DFT results

DFT-PBEsol predicts that CuLa3N3 (space group #123) (remark: without LO-TO splitting) has a top optical phonon of 609 cm-1.
PET-OMat-S (machine-learned potential) gives AlRuCo7Ta3 (space group #156) (remark: without LO-TO splitting) a top optical phonon of 369 cm-1.
hybrid DFT (HSE06) gives V4C2SnPb (space group #187) (remark: without LO-TO splitting) a top optical phonon of 697 cm-1.
MEAM (force field) predicts that Mn6Co7 (space group R-3m) (remark: without LO-TO splitting) has a top optical phonon of 381 cm-1.
Stillinger-Weber (force field) predicts that Zn8S6TeSe (space group #6) (remark: without LO-TO splitting) has a top optical phonon of 458 cm-1.
rVV10 predicts that C5H8N4O4 (space group #9) (at 2 GPa) (remark: without LO-TO splitting) has a top optical phonon of 3451 cm-1.
rVV10 gives TiCu2Te3 (space group #11) (remark: without LO-TO splitting) a top optical phonon of 257 cm-1.
DFT-PBEsol predicts that SnB2O3F2 (space group #157) (remark: without LO-TO splitting) has a top optical phonon of 990 cm-1.
PET-OMat-S (machine-learned potential) gives Co2CuAl (space group P4/mmm) (remark: without LO-TO splitting) a top optical phonon of 328 cm-1.
PET-OMat-S (machine-learned potential) gives Zn2P2O7 (space group P21/c) (remark: without LO-TO splitting) a top optical phonon of 1164 cm-1.
DFT (LDA) gives ordered Hg0.75Zn0.25Te (space group #38) (remark: without LO-TO splitting) a top optical phonon of 169 cm-1.
rVV10 gives C22H15Br2O6P (space group #1) (remark: without LO-TO splitting) a top optical phonon of 3168 cm-1.
PET-OMAD-S (machine-learned potential) predicts that Nb3TiCN3 (space group #156) (remark: without LO-TO splitting) has a top optical phonon of 693 cm-1.
EAM (force field) predicts that CoPtPd5 (space group R3m) (remark: without LO-TO splitting) has a top optical phonon of 250 cm-1.
PET-OMat-S+D3(BJ) (machine-learned potential) gives C5H12Cl2N4OZn (space group #2) (at 6 GPa) (remark: without LO-TO splitting) a top optical phonon of 3471 cm-1.
MACE-MPA-0 (machine-learned potential) predicts that LaNiNb2O7F (space group P4/mmm) (remark: without LO-TO splitting) has a top optical phonon of 969 cm-1.
PET-OMat-S (machine-learned potential) gives GaNiCuTi (space group #216) (remark: without LO-TO splitting) a top optical phonon of 253 cm-1.
DFT (r2SCAN) predicts that B2 W0.5Mo0.5 (+2% biaxial strain in the (001) plane) (remark: without LO-TO splitting) has a top optical phonon of 179 cm-1.
rVV10 gives high-temperature GeS2 (remark: without LO-TO splitting) a top optical phonon of 423 cm-1.
MACE-MPA-0 (machine-learned potential) gives PbInSb (space group #186) (remark: without LO-TO splitting) a top optical phonon of 106 cm-1.
GFN1-xTB (tight binding) gives Mo4S6TeSe (space group #6) (remark: doubtful: it relaxed to a cell whose proportions differ from the given one's by over 8%; without LO-TO splitting) a top optical phonon of 393 cm-1.
SevenNet-l3i5 (machine-learned potential) predicts that PuZn2 (space group P6/mmm) (remark: doubtful: it relaxed to a cell whose proportions differ from the given one's by over 8%; without LO-TO splitting) has a top optical phonon of 159 cm-1.
DFT-PBEsol gives ScKTe2 (space group #166) (remark: without LO-TO splitting) a top optical phonon of 237 cm-1.
SevenNet-0+D3(BJ) (machine-learned potential) gives SnCdCl6 (space group #148) (remark: without LO-TO splitting) a top optical phonon of 316 cm-1.
MACE-MPA-0 (machine-learned potential) gives Mg2Sc6O (space group Fm-3m) (remark: without LO-TO splitting) a top optical phonon of 331 cm-1.
Stillinger-Weber (force field) gives Cd3Hg3TeS3Se2 (space group Cm) (remark: without LO-TO splitting) a top optical phonon of 359 cm-1.
DFT-PBEsol predicts that InZnAgPd (space group #216) (remark: without LO-TO splitting) has a top optical phonon of 160 cm-1.
DFT-PBEsol gives Co5Ti3 (space group #123) (remark: without LO-TO splitting) a top optical phonon of 301 cm-1.
GAM gives InNiMg5 (space group #123) (remark: without LO-TO splitting) a top optical phonon of 296 cm-1.
DFT-PBEsol predicts that ordered AgCl0.5I0.5 (space group #156) (+1.5% uniaxial strain along [11-20], other dimensions held) (remark: without LO-TO splitting) has a top optical phonon of 182 cm-1.
MACE-MPA-0 (machine-learned potential) predicts that GaCo3Ti2 (space group #166) (remark: without LO-TO splitting) has a top optical phonon of 386 cm-1.
MACE-MPA-0 (machine-learned potential) predicts that BiAuOS (space group #67) (remark: without LO-TO splitting) has a top optical phonon of 404 cm-1.